Computed values

When stannic oxide in P4_2/mnm (rutile-type structure) is calculated with r2SCAN, the a-axis lattice constant is 4.762 Å and the length of lattice vector c is 3.203 Å. As measured, it has a = 4.737, c = 3.186 Å (rutile, 298 K).